Computed values

| Compound | Case | Theory | Remark | min E_seg vs. substitutional solute in bulk NiAl (E_seg < 0: segregation favored) [eV] |
|---|---|---|---|---|
| S_Ni at the Σ5 (210)[001] STGB of CsCl-type NiAl | one segregated atom for every 0.73 nm² of boundary | DFT (r2SCAN) | not checked against measurements | -1.49 |